{"formula": "clean Si0.5Ge0.5(001)-2×1, strained to the lattice of Si (−2.0%)", "case": "reaction SiH3CH3(g) → SiH2CH3* + H* (dissociative adsorption) at the two atoms of one dimer (bare Si and bare Si), 2.36 nm² cell", "xc": "transition-state theory on rev-vdW-DF2//r²SCAN+rVV10", "remark": "r2SCAN+rVV10 missed its lab check on barriers; one random arrangement of the alloy", "log10(rate/s⁻¹) per free site from the gas at 1 Torr, 400 °C": 1.6, "log10(rate/s⁻¹) per free site from the gas at 1 Torr, 600 °C": 1.7, "log10(rate/s⁻¹) per free site from the gas at 1 Torr, 800 °C": 1.7, "log10(rate/s⁻¹) per free site from the gas at 1 Torr, 1000 °C": 1.8, "log10 of the rate coefficient in s⁻¹ for crossing the barrier out of the adsorbed state at 400 °C": 9.2, "log10 of the rate coefficient in s⁻¹ for crossing the barrier out of the adsorbed state at 600 °C": 9.9}
{"formula": "the gas-phase ion-pair formation e⁻ + GaH2(OH2) → GaH2⁻ + H2O⁺ + e⁻", "xc": "B2GP-PLYP-D3(BJ)//ωB97X-D3(BJ)", "remark": "not checked against measurements", "Eth (thermochemical, 0 K) [eV]": 11.77}
{"formula": "c-boron nitride", "case": "Co interstitial migration, path: the lowest for long-range travel, charge 0", "xc": "DFT (PBEsol)", "remark": "not checked against measurements", "migration energy ΔEm [eV]": 0.75}
{"formula": "gas-phase ion-pair formation e⁻ + Rh(allyl)(CO)2 → Rh(allyl)(CO)⁻ + CO⁺ + e⁻", "xc": "PBE0-D3(BJ)//ωB97X-D3(BJ)", "remark": "not checked against measurements", "Eth (thermochemical, 0 K) [eV]": 15.10}
{"formula": "Ruddlesden-Popper Ba2HfO4", "case": "stress-free, space group I4/mmm, the ideal Ruddlesden-Popper cell's axes a ≤ b, single domain at 0 K and fixed strain", "xc": "DFT (PBEsol)", "static relative permittivity along the a axis": 42.5, "static dielectric constant along b": 42.5, "static dielectric constant along c": 19.7}
{"formula": "C14 Laves phase YRe2", "case": "geometry optimized at the r²SCAN level", "xc": "LAK", "Fermi velocity averaged over the Fermi surface [×10⁵ m/s]": 4.70}
{"formula": "cyclo[CH2CH2CH2CH2CH2] adsorbed on Ir(111)", "xc": "r²SCAN+rVV10//rev-vdW-DF2", "remark": "the same calculation in rev-vdW-DF2 missed its lab check on binding energies", "harmonic free energy of adsorption at 10 Pa and 200 °C [eV]": 0.34, "harmonic free energy of adsorption at 10 Pa and 300 °C [eV]": 0.59, "harmonic free energy of adsorption at 10 Pa and 400 °C [eV]": 0.83}
{"formula": "gas-phase reaction RhCl(CO)2 + H2 → RhH(CO)2 + HCl", "xc": "transition-state theory on ωB97M-V//PBE0-D3(BJ)", "remark": "not checked against measurements; the saddle lies below the separated products; a lower saddle may have been missed; oxidative addition wasn't searched", "base-10 logarithm of the per-molecule reaction rate in s⁻¹ at 200 °C and p(co-reactant) = 100 Pa": 0.6, "base-10 logarithm of the per-molecule reaction rate in s⁻¹ at 300 °C and p(co-reactant) = 100 Pa": 1.9, "base-10 logarithm of the per-molecule reaction rate in s⁻¹ at 400 °C and p(co-reactant) = 100 Pa": 2.4}